We ran r2SCAN meta-GGA on an O atom (bonded to 3 In and 1 Zn; to 3 In without the defect; 3.01 Å from the defect) at interstitial H (charge -1; as H on metal; nearest metals Zn at 1.7 Å, In at 1.9 Å, Ga at 3.1 Å, Ga at 3.4 Å and Zn at 3.4 Å) in InGaZnO₄ in a low-density amorphous state at 5.53 g/cm³ (remark: not checked against measurements; a learned potential made the glass; usually not the lowest form at this charge; without the cell's charged background, about 0.2 eV higher per unit of positive charge; with the core hole its sign may differ) and found that its O 1s binding energy shift in the initial-state approximation, relative to the O mean in the pristine film is -0.09 eV and its O 1s binding energy shift without final-state effects, relative to the same atom in the absence of the defect is -0.02 eV.
When an F atom (bonded to Si of the surface; one of 3 alike) of reacted ClF3 (split into Cl (on Si) and 3 × F (on Si)) on bare NiSi(010), in the setting Pnma, whose b is the shortest axis (coverage 0.89 per nm²) is calculated with PBEsol ΔSCF on r2SCAN+rVV10 geometries (remark: its lab check passed, but had no case like this; the thin slab distorts; the surface is metastable, as it has a lower form; other products may be lower), the BE(F 1s) relative to the Fermi edge with single-line experimental calibration is 684.85 eV.
When a complex of a substitutional Na impurity at the Cu site and H in an interstitial position in cuprite (cuprous oxide) (charge 0, C1 but nearly Cs symmetry, atom: the defect's H, with 3 Cu and 1 Na as neighbours) is calculated with r2SCAN meta-GGA, the single-atom spring constant k_max along the stiffest direction with all other atoms clamped is 4.98 eV/Å², the second-largest eigenvalue of the single-atom Hessian (all other atoms frozen) is 2.40 eV/Å², the on-site IFC (softest axis, other atoms fixed) is 2.05 eV/Å² and the harmonic zero-point energy difference (H minus D) is 49 meV.
We ran HSE06 hybrid DFT on As on O's site in monoclinic HfO2 (P21/c) (on the O site with 3 Hf neighbours at a mean 2.08 Å, net spin 0 μB at charge +3 and 1 μB at charge +2, in a metastable form at charge +3) (remark: it has rearranged away from the named sites; one charge is never the lowest (negative U)) and found that its (3+/2+) triple donor level above the valence band is 2.64 eV and its (3+/2+) triple donor level below the conduction band is 3.08 eV.
We ran PBE0-D3(BJ)/SMD//B3LYP-D4 on the aqueous oxidation of the Si-Ge bond of Si(GeH3)2F-GeH3 (a cluster model of SiGe) by H2O2 (3 further explicit waters, etchant at 1 mol/L, multistep oxidation) (remark: this method missed its lab check) and found that its Gibbs free energy of association of the separated reactants into the reactant complex at 25 °C is 30.3 kJ mol⁻¹, its ΔG(INT) vs. separated reactants (adduct, 25 °C) is 55.3 kJ mol⁻¹, its G(TS2) − G(separated reactants) at 25 °C (TS2: Ge–O formation, Si–Ge and O–O cleavage) is 84.2 kJ mol⁻¹ and its Gibbs free energy change from the separated reactants to the product complex at 25 °C is -403.8 kJ mol⁻¹.
When a substitutional Cu impurity at the Ti site in rutile (titanium dioxide) (charge 0, spin 3/2, about C1 symmetry, nucleus: O with 2 Ti at 1.87 to 1.98 Å and 1 Cu at 1.97 Å, 1.97 Å from the atom with the most spin, mean of 2 alike) is calculated with r2SCAN on HSE06 geometries (remark: a lower, rearranged state exists; in a test radical the isotropic part was over 25% off the all-electron value), the ¹⁷O isotropic hyperfine coupling constant is -23.3 MHz and the ¹⁷O axial hyperfine parameter b with A∥ = a + 2b is -6.65 MHz.
We ran r2SCAN with semicore states on a Ga atom (bonded to 6 O at 1.86 to 2.15 Å) in amorphous ternary oxide containing indium and gallium in a mole ratio of 1 to 1 (pristine structure from quench run 3) (remark: such values missed their lab check; a learned potential made the glass) and found that its quadrupole interaction constant C_Q of the ⁷¹Ga nucleus is -24.7 MHz.
We ran r2SCAN-D4/SMD//B3LYP-D4 on the aqueous cleavage of the Si-C bond of Si(OH)3-CH(SiH3)2 (a cluster model of SiC or SiCO) by HF2⁻ (3 further explicit waters, etchant at 1 mol/L, associative path) (remark: this method missed its lab check) and found that its Gibbs free energy of association of the separated reactants into the reactant complex at 25 °C is 1.3 kJ mol⁻¹, its ΔG‡(TS1) vs. separated reactants (Si–F formation, 25 °C) is 50.6 kJ mol⁻¹, its ΔG(INT) vs. separated reactants (adduct, 25 °C) is 29.5 kJ mol⁻¹, its Gibbs free energy of TS2 (Si–C bond cleavage with H transfer) relative to the separated reactants at 25 °C is 104.1 kJ mol⁻¹ and its Gibbs free energy change from the separated reactants to the product complex at 25 °C is -89.7 kJ mol⁻¹.
When an O atom (bonded to O and Si of the surface) of adsorbed atomic O on dehydrated amorphous SiO₂ with strained, exposed Si sites and 1.4 free OH/nm² (adsorbate coverage of 0.69 per nm²) is calculated with PBEsol ΔSCF on r2SCAN+rVV10 geometries (remark: not checked against measurements; one small patch, and a learned potential made the glass; the surface is metastable, as it has a lower form; a bond of the surface opens; less sure, as electrons probably drifted into a level that the hole pulls down), the O 1s core-level shift with respect to O bound to 2 H atoms in gaseous H₂O is -0.46 eV.
When the reaction C2H4* → CH2CH* + H* on Si-terminated tetragonal MoSi2(112) is calculated with RPBE//rev-vdW-DF2 (remark: not checked against measurements), the reaction energy for separately adsorbed reactants and products is -0.01 eV.
When the reaction OH(surface) + HBr(g) → Br(surface) + H2O(g) on hydroxylated wurtzite ZnO(0001) with 5.6 bridging OH per nm², after replacing 0.9 OH per nm² by Br (1.08 nm² surface cell) is calculated with HSE06//r2SCAN+rVV10 (remark: not checked against measurements; a rebuilt layer, which a real surface needn't reach; the polar slab has an unscreened field), the mean differential reaction energy over the range from zero to this coverage is -1.47 eV.
When the gas-phase dissociative ionization e⁻ + IrCp(NH3) → IrCp + NH3⁺ + 2 e⁻ is calculated with r2SCAN-D4//ωB97X-D3(BJ) (remark: not checked against measurements), the thermochemical threshold at 0 K is 11.54 eV.